First-principles data

Compound  Space group  Case  Method  Remark  E_surf [J m-2]
HfPdCu  P4/mmm  (110) surface plane, 4.7 Å thick film  vdW-DF-C09  doubtful: it includes the strain energy of another functional's geometry  2.07
NbW3Mo2  P4/mmm  (110) surface plane, 8.9 Å thick film  r2SCAN meta-GGA  -  3.15
VMo2  Cmcm  (010) surface plane, 6.5 Å thick film  r2SCAN meta-GGA  -  3.22
Pd3S  Cmcm  (100) surface plane, 3.7 Å thick film  r2SCAN meta-GGA  -  1.47
MgIn2  C2/c  (001) surface plane, 6.9 Å thick film  r2SCAN+D3(BJ)  doubtful: it includes the strain energy of another functional's geometry  0.81
Pd7Au5  C2/m  (100) surface plane, 6.4 Å thick film  DFT (PBEsol)  -  1.52
PbCd2ZnSe4  Cm  (010) surface plane, 6.4 Å thick film  DFT-LDA  doubtful: it includes the strain energy of another functional's geometry  0.32
Y2Sc3  I4/mmm  (110) surface plane, 4.8 Å thick film  DFT (PBEsol)  -  1.10
NaTlO2  I41/amd  (001) surface plane, 9.4 Å thick film  WC  doubtful: it includes the strain energy of another functional's geometry  0.92
PtAg5  P-62m  (10-10) surface, 17.0 Å film  HSE12s  doubtful: it includes the strain energy of another functional's geometry  0.86
LaNiBi  F-43m  (110) surface, 4.7 Å film  r2SCAN meta-GGA  -  0.83
Ca2AgIn  Fm-3m  (110) surface plane, 7.9 Å thick film  HISS  doubtful: it includes the strain energy of another functional's geometry  0.66
AuNi3Sn3  Cm  (010) surface plane, 8.0 Å thick film  r2SCAN+rVV10  doubtful: it includes the strain energy of another functional's geometry  1.47
BeZn2SeTe2  P3m1  (11-20) surface plane, 6.1 Å thick film  DFT-LDA  doubtful: it includes the strain energy of another functional's geometry  0.58
Ta4Mo3  R-3m  (0001) surface, 13.1 Å film  DFT (PBEsol)  -  3.10
DyMn2Ge2  I4/mmm  (100) surface, 7.8 Å film  PBEsol+SOC  -  1.86
NbNi  P4/mmm  (110) surface plane, 9.6 Å thick film  HISS+SOC  doubtful: it includes the strain energy of another functional's geometry  2.43
BaRuZnP  P4/nmm  (100) surface plane, 5.9 Å thick film  r2SCAN meta-GGA  -  0.93
Hf2S3  C2/m  (010) surface plane, 10.6 Å thick film  WC  doubtful: it includes the strain energy of another functional's geometry  0.80
Mg4La2AuAg  Amm2  (110) surface plane, 6.0 Å thick film  r2SCAN meta-GGA  -  1.10
BaFeRhP2  I-4m2  (100) surface plane, 7.7 Å thick film  HSE06 hybrid DFT  doubtful: it includes the strain energy of another functional's geometry  0.60
ordered Ga0.2Al0.8P0.8As0.2  Imm2  (100) surface plane, 3.9 Å thick film  SevenNet-0 (machine-learned potential)  -  0.62
Ag4Al3  Immm  (100) surface plane, 7.6 Å thick film  EAM (force field)  -  1.12
Ti3SiO  Cmcm  (110) surface, 9.0 Å film  r2SCAN meta-GGA  -  2.17
In5Se  Cm  (010) surface plane, 7.7 Å thick film  r2SCAN meta-GGA  doubtful: it includes the strain energy of another functional's geometry  0.27
Mo4Rh5Zn  P4/mmm  (101) surface plane, 10.8 Å thick film  MACE-MPA-0 (machine-learned potential)  -  2.46
Pd6CuZn2  Fmmm  (100) surface plane, 4.0 Å thick film  HSEsol  doubtful: it includes the strain energy of another functional's geometry  1.70
YbNi2Ge2  I4/mmm  (100) surface plane, 8.0 Å thick film  PET-OMat-S (machine-learned potential)  -  1.35
Cu2CdSiS3Se  Cm  (010) surface plane, 15.5 Å thick film  DFT-LDA  doubtful: it includes the strain energy of another functional's geometry  0.82
Sn3Ge4C  P3m1  (11-20) surface plane, 8.1 Å thick film  HISS  doubtful: it includes the strain energy of another functional's geometry  0.74
Pd4Sn  Fdd2  (100) surface, 4.8 Å film  DFT (PBEsol)  doubtful: the cells may differ in a second way, such as a distortion that only some of them made, so their differences needn't come from the stated change  1.30
Cs2InBiI6  R-3  (10-10) surface plane, 7.7 Å thick film  r2SCAN meta-GGA  -  0.12